## Al4Ni3Sc (space group Im-3m)
PBEsol results
remark: doubtful: the cell and its end members may not have kept one structure
ΔE_mix vs. Pm-3m ScAl and Pm-3m NiAl: 310.6 meV per atom

## Al2NiSc (space group P4/mmm)
vdW-DF-C09 results
remark: doubtful: it includes the strain energy of another functional's geometry
ΔE_mix vs. Pm-3m ScAl and Pm-3m NiAl: 124.6 meV per atom

## Al4NiSc3 (space group Im-3m)
PBEsol results
remark: doubtful: the cell and its end members may not have kept one structure
ΔE_mix vs. Pm-3m ScAl and Pm-3m NiAl: 180.0 meV per atom